Crystal  Symmetry  Case  Method  Remark  Surface energy [J/m2]
Ti5GaSb2  I4/mcm  (101) surface, 6.9 Å film  DFT (r2SCAN)  -  1.68
Ta-Nb compound Ta3Nb8  No. 12  (0 0 1)-oriented surface, film thickness 6.2 Å  hybrid DFT (HSE06)  doubtful: it includes the strain energy of another functional's geometry  2.75
La3PAs2  Immm  (001) surface, 12.9 Å film  PET-MAD-S 1.6 (machine-learned potential)  -  1.24
Y-Sc-Cu compound YSc2Cu  No. 63  (1 1 0)-oriented surface, film thickness 8.5 Å  hybrid DFT (HSE06)  doubtful: it includes the strain energy of another functional's geometry  1.45
Ta2SnSe4 (tantalum tin selenide)  No. 44  (1 0 0)-oriented surface, film thickness 6.8 Å  hybrid DFT (HSE06)  doubtful: it includes the strain energy of another functional's geometry  0.89
Ag-Sn-Bi compound AgSnBi  No. 166  (11-20)-oriented surface, film thickness 9.0 Å  DFT (PBEsol)  -  0.54
Zr5C2N3  No. 139  (1 1 0)-oriented surface, film thickness 4.6 Å  hybrid DFT (HSE06)  doubtful: it includes the strain energy of another functional's geometry  1.70
Sr-Ir-Zn compound Sr2IrZn  No. 160  (11-20)-oriented surface, film thickness 10.8 Å  DFT (PBEsol)  -  0.78
Cu2AuSiS4  No. 121  (1 0 0)-oriented surface, film thickness 8.0 Å  hybrid DFT (HSE06)  doubtful: it includes the strain energy of another functional's geometry  0.43
CdPb3SeTe3  No. 8  (0 1 0)-oriented surface, film thickness 6.6 Å  DFT (r2SCAN)  -  0.41
Hf4CuP (hafnium copper phosphide)  No. 124  (1 0 1)-oriented surface, film thickness 6.0 Å  MACE-MPA-0 (machine-learned potential)  -  1.67
Ag2ClBr  No. 122  (1 1 0)-oriented surface, film thickness 8.5 Å  MS2  doubtful: it includes the strain energy of another functional's geometry  0.04
SnTe2  Pa-3  (110) surface, 10.6 Å film  DFT (PBEsol)  -  0.22
Ta3As (tantalum arsenide)  No. 82  (1 1 0)-oriented surface, film thickness 14.5 Å  hybrid DFT (HSE06)  doubtful: it includes the strain energy of another functional's geometry  1.99
Ag-Cu-Al compound Ag2CuAl4  No. 44  (0 1 0)-oriented surface, film thickness 5.8 Å  DFT (r2SCAN)  doubtful: the cell's symmetry or starting geometry may have kept it from a lower structure  1.13
Ti3GeC  No. 63  (1 1 0)-oriented surface, film thickness 9.1 Å  vdW-DF2  doubtful: it includes the strain energy of another functional's geometry  2.01